DFT results

| Crystal | Symmetry | Theory | Result |
|---|---|---|---|
| ScPdSn | F-43m | r²SCAN | ρ(300 K) 31 μΩ cm |
| lutetium oxychloride | #166 | HSE | theoretical smallest valence-to-conduction band separation at the same k-point 6.36 eV |
| PtNaP | #198 | r²SCAN | r2SCAN square-wire resistivity ρ (w = 8 nm, T = 300 K) 73.3 μΩ cm |
| Be₃Cu | #223 | the learned potential PET-MAD, at its own relaxed structure and not DFT's | V0 (MLIP-relaxed structure) 9.01 Å^3/atom; MLFF-predicted E_form after MLFF relaxation 0.039 eV atom⁻¹; formation energy with respect to competing phases, with relaxations and energies from the same ML interatomic potential 145 meV per atom |